First-principles data

## vacancy on an inner site of N in free-standing monolayer MoSi2N4
r2SCAN+rVV10 results
most stable charge with Fermi level in mid gap: 0.00 e

## Ta2N (ditantalum nitride) in P-3m1, no. 164, randomly distributed substitutional C on N sites, 6.1 per 100 lattice sites, or 18% of the N sites
DFT-PBEsol results
shortest distance from C to the nearest C: 3.08 Å
shortest distance from C to the nearest N: 3.07 Å
shortest distance from C to the nearest Ta: 2.16 Å
shortest distance from N to the nearest N: 3.07 Å
shortest distance from N to the nearest Ta: 2.15 Å
shortest distance from Ta to the nearest Ta: 2.95 Å

## clean (0001) surface of ruthenium, reaction [C4H9S]* + Ta(NMe2)5 → NMe2* + [C4H9S]Ta(NMe2)4 (Ta(NMe2)5 = pentakis(dimethylamido)tantalum) at a full inhibitor layer of butanethiol (bound by BuSH → C4H9S* + ½ H2; 5.7 per nm²), 1.57 nm² cell
r2SCAN+rVV10 results
remark: not checked against measurements; a surface atom is drawn up, over an unknown barrier; an inhibitor lifts off the surface, over an unknown barrier; from a constrained structure, not a true saddle
transition-state energy (relative to the separated reactants): 7.67 eV
activation barrier (from the adsorbed state): 8.36 eV

## bare Mo(110), reaction BuCCH → C6H9* + H* (by C-H scission; BuCCH = 1-hexyne), 1.12 nm² cell, gas at 10 Pa
transition-state theory on optB88-vdW//r2SCAN+rVV10 results
remark: r2SCAN+rVV10 missed its lab check on sticking probabilities; assumes that the H is carried off
log10 of the net rate per site in s⁻¹, ignoring competing reactions (150 °C): 1.6
log10 of the net rate per site in s⁻¹, ignoring competing reactions (250 °C): 3.7
log10 of the net rate per site in s⁻¹, ignoring competing reactions (350 °C): 4.3
log10 of the net rate per site in s⁻¹, ignoring competing reactions (450 °C): 4.3

## HF2⁻-mediated Si–N bond breaking in the Si(NH2)2F-NHSiH3 cluster model of silicon nitride in water, 3 further explicit waters, etchant at 1 mol/L, a second alternative to the lowest path found, associative path
r2SCAN-D4/SMD//B3LYP-D4 results
remark: this method missed its lab check; ωB97M-V's Si-N barriers are far below those from measured etch rates
Gibbs energy barrier at 25 °C (largest rise from the reactants or any minimum reached first): 56.6 kJ/mol

## polar o-phase (Pca21) ZrO2 containing uncompensated O vacancies at a site concentration of 6.25%, stress-free, Zr32O60 cell, uniform polarization reversal through the tetragonal structure
HSE06 on r2SCAN+rVV10 geometries results
remark: not checked against measurements; probably an upper bound
switching barrier: 39.0 meV per formula unit

## a shorted capacitor of tetragonal (P4mm) KNbO3 (001) between Pd(001) electrodes, 16 cation planes thick, ending in NbO2 below and KO above, fcc Pd strained to fit the film, abrupt single-domain model, polarized toward the top interface, reached by spontaneous reversal from the opposite polarity, planes counted from the interface that the polarization points away from
r2SCAN+rVV10 results
remark: not checked against measurements
out-of-plane polar cation-anion offset in cation plane 7: 0.17 Å
out-of-plane polar cation-anion offset in cation plane 8: 0.12 Å
out-of-plane polar cation-anion offset in cation plane 9: 0.17 Å
out-of-plane polar cation-anion offset in cation plane 10: 0.12 Å
out-of-plane polar cation-anion offset in cation plane 11: 0.17 Å
out-of-plane polar cation-anion offset in cation plane 12: 0.12 Å

## B20 CoSi in P213, Ru on Co's site
DFT (r2SCAN) results
remark: not checked against measurements
relaxation volume: 6.8 Å³
local moment on the solute: 0.2 μB
change in the total moment from the defect: 2.1 μB
slope of the formation energy with tensile biaxial strain in the (001) plane: -129 meV/%
slope of the formation energy with tensile strain under uniaxial stress along [100]: -47 meV/%

## bare bixbyite In2O3(111), reaction InCl3(PEt3)* + 3 H* (on O) → In vacancy holding 3 H + InCl3(PEt3)(g) at a top In atom (originally bonded to 5 O), 1.78 nm² cell
ωB97M-V//r2SCAN+rVV10 results
remark: not checked against measurements; a state may be metastable; the last uptake includes an O atom's return to its site
desorption energy of the etch product: 2.98 eV

## free-standing (112) slab of tetragonal (P42/nmc) HfO2 with 8 cation layers, indexed on a 3.6 × 3.6 × 5.2 Å cell, with 3 H2O taken up on each face per 36 Å² cell
one-shot HSE06 on r2SCAN+rVV10 orbitals and geometries results
remark: the same calculation in r2SCAN+rVV10 missed its lab check; it may have no barrier to the lower form; only metastable
surface energy (mean of both faces, relative to the crystal and free H2O at 0 K): -0.2 J/m²
energy change from the bare film (per H2O taken up, negative if favorable): -1.427 eV

## second transition state in the aqueous cleavage of the Si-O bond of Si(OH)2F-OSi(OH)3 (a cluster model of SiO2) by HF with H3PO4, 3 further explicit waters, etchant at 1 mol/L, its parts already together, associative path; at this point: H transfer
ωB97M-V/SMD//B3LYP-D4 results
Si-O Wiberg bond order (bond to the leaving group): 0.40
intrinsic atomic orbital charge on the central Si: 1.98 e
intrinsic atomic orbital charge on the leaving O: -0.91 e

## the gas-phase reaction LuBr3 → LuBr2 + Br
a collision-limit estimate on ωB97M-V//PBE0-D3(BJ) results
remark: not checked against measurements
log10 of an upper bound on the high-pressure rate constant in s⁻¹ (200 °C): -31.2
log10 of an upper bound on the high-pressure rate constant in s⁻¹ (300 °C): -22.7
log10 of an upper bound on the high-pressure rate constant in s⁻¹ (400 °C): -16.8

## amorphous ternary oxide containing indium and zinc in a mole ratio of 5 to 1, In atom (with a share of the trapped electrons; neighbours O at 2.12, 2.15, 2.22 and 2.23 Å; nearest metal In at 3.11 Å; 2.85 Å from the defect) at interstitial H (charge -1; as a hydroxyl; nearest metals In at 2.6 Å, In at 2.7 Å, In at 2.8 Å, In at 2.9 Å and In at 2.9 Å)
HSE06 ΔSCF on r2SCAN geometries results
remark: not checked against measurements; a learned potential made the glass; it may ionize in a larger cell; metals trap two of the electrons, and in HSE06 such forms are almost never as stable as charge +1; includes a lasting rearrangement of the glass; without the cell's charged background, about 0.2 eV higher per unit of positive charge
core-level In 3d binding-energy shift (relative to its element's mean in the defect-free film): -0.73 eV

## wurtzite AlN alloyed with Hf at 4.17% of the metal sites and C at 4.17% of the non-metal sites, stress-free, one quasi-random Al46Hf2C2N46 cell, lowest unconstrained path found for polarization reversal in 48 formula units
DFT (r2SCAN) results
remark: not checked against measurements
switching barrier: 79.7 meV per formula unit

## gas-phase reaction HfCp(NMe2)3 → Hf(NMe2)3 + Cp
r2SCAN-D4//PBE0-D3(BJ) results
remark: not checked against measurements
bond dissociation enthalpy at 298 K: 395.7 kJ/mol

## TiSi2(001) (Strukturbericht C54, clean surface), N atom (bonded to 2 C and Hf, and to Ti of the surface; one of 2 alike) of intact adsorbed Hf(NMe2)4, coverage 0.64 per nm²
r2SCAN+rVV10 results
remark: the thin slab distorts; the surface is metastable, as it has a lower form
shortest bond length N-C: 1.47 Å
longest bond length N-C: 1.48 Å
bond length N-Hf: 2.35 Å
bond length N-Ti (to the surface): 2.11 Å
height above the adsorbate-free surface's top heavy atom: 2.2 Å